Calculated properties

compound	theory	computed E_g(Al0.625Ga0.375N) [eV]
In0.25Al0.75N/Al0.625Ga0.375N on Al0.75Ga0.25N(10−10)	HSE06+SOC	4.65